Simulation summary

At the r2SCAN meta-GGA level, Ag at the Σ19 (116)[1-10] symmetric tilt grain boundary in bcc Mo (substituting on the most compressed Mo site, one solute atom per 0.61 nm²) (remark: this method missed its lab check) shows an energy of the segregated solute minus that of the solute on a substitutional site in bulk Mo of -0.73 eV.
At the RPBE level, Ge at the coincidence-site interface joining Mo(001) to TiN(001) (area per solute 0.79 nm², supercell with 8:9 surface cells, rotation angle 45°, in-plane strains in TiN of -0.7% and -0.7%) (remark: not checked against measurements; an idealized interface, with no sites tried inside the TiN) shows a segregation energy at the most stable site, relative to a substitutional site in bulk Mo (negative = favorable segregation) of -1.67 eV.
At the RPBE level, interfacial Ta in the Mo(110)/SiO₂(0001) coincidence interface (crystalline SiO₂, α-quartz structure, O-terminated) (area per solute 1.19 nm², supercell with 17:6 surface cells, rotation angle 4.7°, in-plane strains in SiO₂ of -0.9% and -4.3%) (remark: not checked against measurements; an idealized interface, with no sites tried inside the SiO2; the partner has distorted) shows a segregation energy at the most stable site, relative to a substitutional site in bulk Mo (negative = favorable segregation) of -0.39 eV.
At the DFT (PBEsol) level, P segregant at the Al-terminated Mo(110)/α-Al₂O₃(0001) coincidence interface (area per solute 0.77 nm², supercell with 11:4 surface cells, rotation angle 7.1°, in-plane strains in Al₂O₃ of 2.4% and -3.9%) (remark: not checked against measurements; an idealized interface, with no sites tried inside the Al2O3; the cell's two interfaces act on each other across the thin layer) shows a segregation energy at the most stable site, relative to a substitutional site in bulk Mo (negative = favorable segregation) of -1.36 eV.
At the RPBE level, silicon at the coincidence-lattice interface between Mo(110) and bcc Ta(110) (area per solute 0.63 nm², surface cell ratio 9:8, relative rotation 19.5°, residual Ta strain 1.1% / 1.1%) (remark: not checked against measurements; an idealized interface, with no sites tried inside the Ta; an atom of the conductor has entered the other material) shows a segregation energy at the most stable site, relative to a substitutional site in bulk Mo (negative = favorable segregation) of -0.90 eV.